First-principles data

A sheet of chromic bromide (CrBr$_{3}$) (in-plane ε$_{xx}$ = ε$_{yy}$ = +1.5%) was studied in PBEsol, where its net magnetization equals 0.75 Bohr magnetons per atom.